With harmonic transition-state theory on r²SCAN+rVV10//rev-vdW-DF2, we obtain for (CH3)2NNH2* → N(CH3)2* + NH2* on the Mo(110) surface with 2.3 (Cp) nm⁻² preadsorbed (supercell area of 1.75 nm²) (remark: the same calculation in rev-vdW-DF2 missed its lab check on clean surfaces' barriers; may be too fast, as any rise to the separated fragments isn't counted) a log10 of the forward rate coefficient in s⁻¹ at 200 °C of 10.7, a log10 of the forward rate coefficient in s⁻¹ at 300 °C of 11.2 and a log10 of the forward rate coefficient in s⁻¹ at 400 °C of 11.5. Calculations on the decomposition of CH3I* to CH3* and I* on the Sc/Si-terminated (010) surface of ScSi indexed with c < a < b with harmonic transition-state theory on optB88-vdW//rev-vdW-DF2 (remark: the same calculation in rev-vdW-DF2 missed its lab check on barriers) yield a log10 of the forward rate coefficient in s⁻¹ at 200 °C of 12.8, a log10 of the forward rate coefficient in s⁻¹ at 300 °C of 12.9, a log10 of the forward rate coefficient in s⁻¹ at 400 °C of 13.0, a log10 of the reverse reaction rate per site in s⁻¹ at unit coverages and 300 °C of -8.4 and a log10 of the probability of reaction per surface impingement from the gas at 300 °C of 0.0. Calculations on the reaction Ru(EtCp)(dmpd)* → Ru(CH3C(CH)CHC(CH2)CH3)(EtCp)* + H* on Ru(10-15) precovered with 5.9 CO per nm² (1.69 nm² cell, dmpd: 2,4-dimethylpentadienyl) with harmonic transition-state theory on r²SCAN+rVV10//rev-vdW-DF2 (remark: the same calculation in rev-vdW-DF2 missed its lab check on clean surfaces' barriers; the barrier may be too high, as the path starts above the reactants' lowest state; may be too fast, as any rise to the separated fragments isn't counted) yield a log10 of the forward rate coefficient in s⁻¹ at 200 °C of 9.3, a log10 of the forward rate coefficient in s⁻¹ at 300 °C of 10.3 and a log10 of the forward rate coefficient in s⁻¹ at 400 °C of 10.9. Calculations on CF3C(O)2CHC(CF3)O(a) → CF3C(O)2CC(CF3)O(a) + H(a) on the Ir(100) facet with harmonic transition-state theory on optB88-vdW//rev-vdW-DF2 (remark: the same calculation in rev-vdW-DF2 missed its lab check on barriers) yield a log10 of the forward rate coefficient in s⁻¹ at 200 °C of 7.0, a log10 of the forward rate coefficient in s⁻¹ at 300 °C of 8.1, a log10 of the forward rate coefficient in s⁻¹ at 400 °C of 8.8 and a log10 of the reverse reaction rate per site in s⁻¹ at unit coverages and 300 °C of 5.8. Calculations on the reaction PH3* → PH2* + H* on Al-terminated NiAl(100) with harmonic transition-state theory on optB88-vdW//rev-vdW-DF2 (remark: the same calculation in rev-vdW-DF2 missed its lab check on barriers) yield a log10 of the forward rate coefficient in s⁻¹ at 200 °C of 9.3, a log10 of the forward rate coefficient in s⁻¹ at 300 °C of 9.8, a log10 of the forward rate coefficient in s⁻¹ at 400 °C of 10.2, a log10 of the reverse reaction rate per site in s⁻¹ at unit coverages and 300 °C of -0.8 and a log10 of the probability of reaction per surface impingement from the gas at 300 °C of 0.0. Calculations on the reaction AlH2(EtCp)* → AlH2* + (EtCp)* on Al-terminated Ni2Al3(10-11) with harmonic transition-state theory on RPBE//rev-vdW-DF2 (remark: an adsorbate's ring lies on the surface, and has nearly left its metal) yield a log10 of the forward rate coefficient in s⁻¹ at 200 °C of 13.0, a log10 of the forward rate coefficient in s⁻¹ at 300 °C of 13.1 and a log10 of the forward rate coefficient in s⁻¹ at 400 °C of 13.1. Calculations on the reaction CH3CH2CH* → CH3CH2C* + H* on Al/Cu-terminated θ-CuAl2(101) with harmonic transition-state theory on rev-vdW-DF2 (remark: this method missed its lab check on barriers) yield a log10 of the forward rate coefficient in s⁻¹ at 200 °C of 1.8, a log10 of the forward rate coefficient in s⁻¹ at 300 °C of 3.7, a log10 of the forward rate coefficient in s⁻¹ at 400 °C of 5.1 and a log10 of the reverse reaction rate per site in s⁻¹ at unit coverages and 300 °C of 6.6. With harmonic transition-state theory on r²SCAN+rVV10//rev-vdW-DF2, we obtain for the reaction Ir(cyclo[CCHCHCHCH])(C2H4)2* → Ir(C2H4)2* + cyclo[CCHCHCHCH]* on Al/Ir-terminated IrAl(110) (remark: the same calculation in rev-vdW-DF2 missed its lab check on barriers; an adsorbate's ring lies on the surface, and has nearly left its metal) a log10 of the forward rate coefficient in s⁻¹ at 200 °C of 2.7, a log10 of the forward rate coefficient in s⁻¹ at 300 °C of 4.7 and a log10 of the forward rate coefficient in s⁻¹ at 400 °C of 6.1. Calculations on the reaction cyclo[CH(SiH2)CHCHCHCH]* → cyclo[CH(SiH)CHCHCHCH]* + H* on Mo/Si-terminated tetragonal MoSi2(110) with harmonic transition-state theory on r²SCAN+rVV10//rev-vdW-DF2 (remark: the same calculation in rev-vdW-DF2 missed its lab check on barriers) yield a log10 of the forward rate coefficient in s⁻¹ at 200 °C of 10.6, a log10 of the forward rate coefficient in s⁻¹ at 300 °C of 11.1, a log10 of the forward rate coefficient in s⁻¹ at 400 °C of 11.5 and a log10 of the reverse reaction rate per site in s⁻¹ at unit coverages and 300 °C of 11.8. Calculations on SiFI* → SiF* + I* on Si/Ti-terminated Ti5Si3(0001) with harmonic transition-state theory on rev-vdW-DF2 (remark: this method missed its lab check on barriers; the program warned about an electronic state; the barrier may be far too high, as the top wasn't joined to the reactant; no saddle, as the path falls straight to the products) yield a log10 of the forward rate coefficient in s⁻¹ at 200 °C of 5.4, a log10 of the forward rate coefficient in s⁻¹ at 300 °C of 6.6, a log10 of the forward rate coefficient in s⁻¹ at 400 °C of 7.5 and a log10 of the reverse reaction rate per site in s⁻¹ at unit coverages and 300 °C of -1.5. Calculations on the reaction Al(CH3)2ClF* → Al(CH3)ClF* + CH3* on Al-terminated D0₂₃-ZrAl3(110) with harmonic transition-state theory on r²SCAN+rVV10//rev-vdW-DF2 (remark: the same calculation in rev-vdW-DF2 missed its lab check on barriers) yield a log10 of the forward rate coefficient in s⁻¹ at 200 °C of 1.9, a log10 of the forward rate coefficient in s⁻¹ at 300 °C of 3.6, a log10 of the forward rate coefficient in s⁻¹ at 400 °C of 4.7 and a log10 of the reverse reaction rate per site in s⁻¹ at unit coverages and 300 °C of 1.6. With harmonic transition-state theory on rev-vdW-DF2, we obtain for the reaction Al(CH3)2Cl* → Al(CH3)Cl* + CH3* on Al-terminated γ-TiAl(110) precovered with 8.8 CH3 per nm² (supercell area of 1.37 nm²) (remark: this method missed its lab check on clean surfaces' barriers; the surface itself rearranges; the layer rearranges into a lower form than its reference; an adsorbed state may be short-lived; the layer has a lower arrangement that the search missed; the barrier may be too high, as the path starts above the reactants' lowest state; the saddle has no imaginary mode on a rigid slab; counts from the reactant's rearranged layer; the top may be too high, as its layer is in a higher form than the reactant's; the search may have missed a lower arrangement of the layer; may include a further rebuilding of the surface; the layer is metastable; DFT didn't follow the whole path; may be too fast, as any rise to the separated fragments isn't counted) a log10 of the forward rate coefficient in s⁻¹ at 200 °C of 7.0, a log10 of the forward rate coefficient in s⁻¹ at 300 °C of 7.9 and a log10 of the forward rate coefficient in s⁻¹ at 400 °C of 8.5. Calculations on the reaction Ni(CH2CHCH2)2* → Ni(CH2CHCH2)* + CH2CHCH2* on Ni-terminated δ-Ni2Si(100) (axes b < a < c) precovered with 2.9 N(CH3)2 per nm² (supercell area of 1.05 nm²) with harmonic transition-state theory on RPBE//rev-vdW-DF2 (remark: the layer rearranges into a higher form than its reference, and a lower one may exist; an adsorbed state may be short-lived; DFT didn't follow the whole path; may be too fast, as any rise to the separated fragments isn't counted; the reactant is unbound in this method, so this means little) yield a log10 of the forward rate coefficient in s⁻¹ at 200 °C of 10.9, a log10 of the forward rate coefficient in s⁻¹ at 300 °C of 11.3 and a log10 of the forward rate coefficient in s⁻¹ at 400 °C of 11.5. Calculations on the reaction HfCp2Cl2* + SiI3* → HfCp2Cl* + SiClI3* on Si-terminated HfSi(210) (axes b < c < a) with harmonic transition-state theory on r²SCAN+rVV10//rev-vdW-DF2 (remark: the same calculation in rev-vdW-DF2 missed its lab check on barriers; an adsorbate has partly split; only an estimate, as no saddle converged) yield a log10 of the forward reaction rate per site in s⁻¹ at unit coverages and 200 °C of -5.5, a log10 of the forward reaction rate per site in s⁻¹ at unit coverages and 300 °C of -2.3 and a log10 of the forward reaction rate per site in s⁻¹ at unit coverages and 400 °C of 0.0. Calculations on the reaction TaH2(NH3)Cp2* → TaH2Cp2* + NH3* on N-terminated ε-TaN(10-11) with harmonic transition-state theory on r²SCAN+rVV10//rev-vdW-DF2 (remark: the same calculation in rev-vdW-DF2 missed its lab check on barriers; an adsorbate's ring lies on the surface, and has nearly left its metal) yield a log10 of the forward rate coefficient in s⁻¹ at 200 °C of 7.6, a log10 of the forward rate coefficient in s⁻¹ at 300 °C of 8.9, a log10 of the forward rate coefficient in s⁻¹ at 400 °C of 9.9 and a log10 of the reverse reaction rate per site in s⁻¹ at unit coverages and 300 °C of -5.5. With harmonic transition-state theory on RPBE//rev-vdW-DF2, we obtain for the step Ta(CH3)3Cl2* + H* → Ta(CH3)2Cl2* + CH4* on Si-terminated TaSi2(10-12) at a pre-existing H coverage of 13.8 per nm² (supercell area of 1.53 nm²) (remark: the surface itself rearranges; the layer rearranges into a higher form than its reference, and a lower one may exist; may be too fast, as any rise to the separated fragments isn't counted) a log10 of the forward reaction rate per site in s⁻¹ at unit coverages and 200 °C of -6.7, a log10 of the forward reaction rate per site in s⁻¹ at unit coverages and 300 °C of -3.4 and a log10 of the forward reaction rate per site in s⁻¹ at unit coverages and 400 °C of -1.1. Calculations on the reaction Ni(CH2CHCH2)(Cp)* → Ni(Cp)* + CH2CHCH2* on Ni/Si-terminated NiSi(111) precovered with 2.6 N(CH3)2 per nm² (supercell area of 1.16 nm²) with harmonic transition-state theory on r²SCAN+rVV10//rev-vdW-DF2 (remark: the same calculation in rev-vdW-DF2 missed its lab check on clean surfaces' barriers; the layer rearranges into a higher form than its reference, and a lower one may exist; the barrier may be too high, as the path starts above the reactants' lowest state; may be too fast, as any rise to the separated fragments isn't counted) yield a log10 of the forward rate coefficient in s⁻¹ at 200 °C of 2.7, a log10 of the forward rate coefficient in s⁻¹ at 300 °C of 4.6 and a log10 of the forward rate coefficient in s⁻¹ at 400 °C of 5.9. Calculations on the reaction SiH2Cl2* → SiH2Cl* + Cl* on Co/Si-terminated CoSi(100) precovered with 0.6 iPr-dad per nm² (1.56 nm² cell, iPr-dad: 1,4-diisopropyl-1,4-diazabutadiene) with harmonic transition-state theory on RPBE//rev-vdW-DF2 (remark: an adsorbed state may be short-lived; the barrier may be far too high, as the path may not begin at the reactant's lowest pose) yield a log10 of the forward rate coefficient in s⁻¹ at 200 °C of 5.5, a log10 of the forward rate coefficient in s⁻¹ at 300 °C of 6.7 and a log10 of the forward rate coefficient in s⁻¹ at 400 °C of 7.6. With harmonic transition-state theory on RPBE//rev-vdW-DF2, we obtain for the elementary step BH2N(C(CH3)(NCH3))(CH3)* → BH2* + Me-amd* on the (111) surface of rhodium (Me-amd: N,N'-dimethylacetamidinate) (remark: a lower, chelated state may have been missed) a log10 of the forward rate coefficient in s⁻¹ at 200 °C of 5.4, a log10 of the forward rate coefficient in s⁻¹ at 300 °C of 6.8 and a log10 of the forward rate coefficient in s⁻¹ at 400 °C of 7.9. Calculations on O loss from MoOCl4* to give MoCl4* and O* on the Si-terminated (110) facet of Mo3Si already carrying 5.2 I adatoms per nm² (supercell area of 1.35 nm²) with harmonic transition-state theory on r²SCAN+rVV10//rev-vdW-DF2 (remark: the same calculation in rev-vdW-DF2 missed its lab check on clean surfaces' barriers; the layer rearranges into a higher form than its reference, and a lower one may exist; may be too fast, as any rise to the separated fragments isn't counted) yield a log10 of the forward rate coefficient in s⁻¹ at 200 °C of -4.5, a log10 of the forward rate coefficient in s⁻¹ at 300 °C of -1.6, a log10 of the forward rate coefficient in s⁻¹ at 400 °C of 0.4 and a decadic logarithm of the reactive sticking coefficient at 300 °C in the absence of blocking by the layer of 0.0. With harmonic transition-state theory on optB88-vdW//rev-vdW-DF2, we obtain for Al(CH3)F2* → Al(CH3)F* + F* on Al/Ru-terminated RuAl(110) (remark: the same calculation in rev-vdW-DF2 missed its lab check on barriers) a log10 of the forward rate coefficient in s⁻¹ at 200 °C of 7.8, a log10 of the forward rate coefficient in s⁻¹ at 300 °C of 8.9, a log10 of the forward rate coefficient in s⁻¹ at 400 °C of 9.5, a log10 of the reverse reaction rate per site in s⁻¹ at unit coverages and 300 °C of 13.0 and a log10 of the probability of reaction per surface impingement from the gas at 300 °C of 0.0. With harmonic transition-state theory on RPBE//rev-vdW-DF2, we obtain for SiI3OH* → SiI3* + OH* on Si-terminated Mo5Si3(110) (remark: an adsorbed state has a lower form, perhaps behind a barrier; the path may rise further; only an estimate, as no saddle converged; the reactant is unbound in this method, so this means little) a log10 of the forward rate coefficient in s⁻¹ at 200 °C of 9.7, a log10 of the forward rate coefficient in s⁻¹ at 300 °C of 10.3 and a log10 of the forward rate coefficient in s⁻¹ at 400 °C of 10.6. With harmonic transition-state theory on optB88-vdW//rev-vdW-DF2, we obtain for SiHCH2CHCH2(a) → CH2CHCH2(a) + SiH(a), CoSi2(110), Co/Si termination (remark: the same calculation in rev-vdW-DF2 missed its lab check on barriers; the surface itself rearranges) a log10 of the forward rate coefficient in s⁻¹ at 200 °C of 2.0, a log10 of the forward rate coefficient in s⁻¹ at 300 °C of 4.2 and a log10 of the forward rate coefficient in s⁻¹ at 400 °C of 5.8. With harmonic transition-state theory on optB88-vdW//rev-vdW-DF2, we obtain for the decomposition CH3NH2* → CH3* + NH2* on CuAl(001) in its η2 phase (Al/Cu-terminated, axes b < c < a) (remark: the same calculation in rev-vdW-DF2 missed its lab check on barriers) a log10 of the forward rate coefficient in s⁻¹ at 200 °C of -4.9, a log10 of the forward rate coefficient in s⁻¹ at 300 °C of -1.7, a log10 of the forward rate coefficient in s⁻¹ at 400 °C of 0.5, a log10 of the reverse reaction rate per site in s⁻¹ at unit coverages and 300 °C of -12.6 and a log10 of the probability of reaction per surface impingement from the gas at 300 °C of -6.8.